Simulation summary

LaZnAl(110) surface [C2/m], 11.8 Å slab by BLYP (remark: doubtful: it includes the strain energy of another functional's geometry) => surface energy per unit area 1.07 J/m²
MgHfIr₂(110) surface [Fm-3m], 4.5 Å slab by r²SCAN => surface energy per unit area 2.06 J/m²